Formula	Symmetry	Method	Result
Ga8 Pt1 Y2	No. 123	r2SCAN	bulk resistivity times mean free path along the axis where the product is largest 26.4 ×10⁻¹⁶ Ω m²
Fe1 La2 O6 Pd1	No. 12	r2SCAN+U shifted to the HSE06 gap	refractive index n$_{b}$ at 589 nm 2.80; principal refractive index at 589 nm (axis inclined 9° to c) 2.86; refractive index at 589 nm nearly normal to the bc plane 3.15